Computed values

According to rVV10, VPd$_{3}$ (#194) has an energy of formation of -0.22 eV per atom. At the PET-OMat-S (machine-learned potential) level, Zr$_{2}$MoSb (#123) shows an elastic constant C44 of 37.01 GPa, a Poisson's ratio (Hill average) of 0.336, a longitudinal speed of sound in a polycrystal of 4.789 km/s, a transverse speed of sound in a polycrystal of 2.381 km/s and an elastic Debye temperature of 290.9 K. At the vdW-DF3-opt2 level, PdAu$_{5}$Ag$_{4}$ (#65) shows a density of states within about 0.2 eV of the Fermi level of 0.267 states/eV per atom. At the HSE06 level, RbKCdO$_{2}$ (#107) (-3% biaxial strain in the (001) plane) shows a strain normal to the (001) plane of 1.936 %. At the PBEsol level, MoMnFeZn (#216) (-3% biaxial strain in the (001) plane) shows a density of 9.479 g/cm³, a mean distance to the nearest neighbour of 2.495 Å, a shortest distance from Mn to its first shell of neighbours of 2.495 Å, a longest distance from Mn to its first shell of neighbours of 2.495 Å and a strain normal to the (001) plane of 4.445 %. According to BLYP, SrCrF$_{6}$ (#166) has a net moment of 0.25 μB per atom. At the r2SCAN-L level, CoPt$_{4}$ (#139) (+1.6% biaxial strain in the (001) plane) shows a net moment of 0.64 μB per atom. At the HSE06 level, RaPtCl$_{6}$ (#166) (+0.75% biaxial strain in the (0001) plane) shows a theoretical band gap of 3.06 eV.